Simulation summary

NiAgAu2In2 (P3m1) by PBEsol+DMFT => largest lasting magnetic moment of any d shell in the paramagnetic regime 0.060 Bohr magnetons, largest instantaneous d-shell magnetic moment 0.942 Bohr magnetons, quasiparticle mass enhancement 1.224